Formula	Symmetry	System	Functional	Remark	Result	experiment
Si4SnGe3	P21/m, no. 11	-	PBE	-	heat of formation 0.1 eV/atom	-
C38-type MnAlGe	-	(100) facet, film thickness 7.7 Å	LDA	-	DOS within ~0.2 eV of E_F 0.618 states/eV per atom; spin polarisation of the electronic states near the Fermi level -11.58 %; maximum local spin moment 3.083 Bohr magnetons	-
CrSi	P213	(001) surface, 6.8 Å film	PBEsol	doubtful	work function 4.4 eV	CrSi (P213): work function = 3.47 eV (298 K)
rutile SnO2	-	(001) facet, film thickness 6.4 Å	HSE06@PBE	-	calculated energy gap 2.5 eV	bulk SnO2 (P42/mnm): band gap = 3.5 eV (approximate)